Calculated properties

formula; space group; case; theory; remark; result; lab value
orthorhombic Co3Cu; Pmmn; -; DFT (PBEsol); -; magnetic moment 1.24 μB/atom; -
Ta3W2Mo2; P-1; -; vdW-DF-cx; doubtful: it includes the strain energy of another functional's geometry; formation energy -0.09 eV/atom; -
rhombohedral Ru6Pt; R-3m; -; hybrid DFT (HSE06); -; calculated band gap 0.00 eV; -
orthorhombic ZrAgAl; Cmcm; -; rev-vdW-DF2; -; density of states within about 0.2 eV of the Fermi level 0.471 states/eV per atom; -
monoclinic SrYAgSe3; P21/m; -; DFT (r2SCAN); -; "lattice constant a 8.468 Å; lattice constant b 4.168 Å; lattice constant c 9.285 Å"; -
cubic TiRhCuAl; F-43m; neutral V_Ti, supercell size: 32 atoms; DFT (PBEsol); -; density of states within about 0.4 eV of the Fermi level 0.715 states/eV per atom; -
orthorhombic Fe5Ir(010); Cmmm; 17.3 Å thick film; DFT (PBEsol); -; work function 3.92 eV; -
monoclinic HfS3; P21/m; Te_Hf, dopant: Te, 12.5%; DD-r2SCANH+SOC; doubtful: the cells may differ in a second way, such as a distortion that only some of them made, so their differences needn't come from the stated change; "calculated widest gap near the Fermi level 2.277 eV; calculated gap between filled and empty levels 2.277 eV"; undoped HfS3 (ZrSe3 type, P21/m): optical gap 1.95 eV (diffuse reflectance spectroscopy)
orthorhombic Au2ZnSiSe4; Pmn21; -; PET-OMat-S+D3(BJ) (machine-learned potential); -; "shear modulus (Hill average) 13.51 GPa; Young's modulus (Hill average) 36.36 GPa; highest zone-centre vibration of the computed cell 420.1 cm⁻¹; Poisson's ratio (Hill average) 0.346; longitudinal speed of sound in a polycrystal 2.834 km/s; transverse speed of sound in a polycrystal 1.377 km/s"; -
CuBSSe; I212121; neutral S-on-B antisite, 32-atom cell, from the pure elements; DFT-LDA; doubtful: it includes the strain energy of another functional's geometry; formation energy 2.44 eV; -
tetragonal BaGaAl(100); P4/nmm; 11.1 Å thick film; optB88-vdW; -; calculated band gap 0.00 eV; -
Cu2CdSiS3Se; Cm; As substituting for S (site 1 of 2), 1 in 12; r2SCAN+D3(BJ)-ATM+SOC; -; substitution energy 1.90 eV; -
tetragonal WMn2Pt9; P4/mmm; neutral H_i, pure-element reservoirs, 24-atom supercell; rMS-RPBEl; doubtful: it includes the strain energy of another functional's geometry; formation energy 0.63 eV; -
tetragonal CaCuBi; P4/nmm; Sn_Bi, 1 in every 8 substituted; r2SCAN+SOC; -; density of states within about 0.4 eV of the Fermi level 0.155 states/eV per atom; -
trigonal ordered MoVS3.5Te0.5; P3m1; neutral Vac_S (site 6 of 7), supercell size: 36 atoms; DFT (r2SCAN); -; "density of states within about 0.4 eV of the Fermi level 0.274 states/eV per atom; spin polarisation near the Fermi level -11.30 %; net spin moment of the cell 4.362 μB; largest spin moment on one atom 0.902 μB"; -
monoclinic Ca2RuCuZn6; C2/m; -; DFT (PBEsol); -; density of states within about 0.4 eV of the Fermi level 0.455 states/eV per atom; -
Li3NbO4; I-43m; -; hybrid DFT (HSE06); -; "calculated widest gap near the Fermi level 5.646 eV; calculated gap between filled and empty levels 5.646 eV"; -
monoclinic LaPdGa2Si; C2; -; r2SCAN+rVV10; -; density of states within about 0.4 eV of the Fermi level 0.259 states/eV per atom; -
trigonal AuAg4In; P3m1; -; PET-OMat-S (machine-learned potential); without LO-TO splitting; highest zone-center phonon 156 cm-1; -
Fe3PtNi3; I4mm; -; r2SCAN+rVV10; -; "density of states within about 0.2 eV of the Fermi level 0.852 states/eV per atom; spin polarisation near the Fermi level -65.02 %; largest spin moment on one atom 3.176 μB"; -
monoclinic La6PAs5(010); C2/m; 12.9 Å thick film; GAM; -; ionization potential 3.39 eV; -
tetragonal ordered In0.25Ga0.25Al0.5Sb; P-42m; neutral Sb_i, supercell size: 32 atoms; DFT (r2SCAN); doubtful: a label or description may not fit the structure that was computed; largest shift of a host atom 1.895 Å; -
tetragonal ThNAt; P4/nmm; neutral V_N, supercell size: 24 atoms; TASK; -; "net spin moment of the cell 1 μB; largest spin moment on one atom 0.135 μB"; -
tetragonal Fe6CoPt2Ni; P4mm; -; DFT (PBEsol); -; formation energy -0.05 eV/atom; -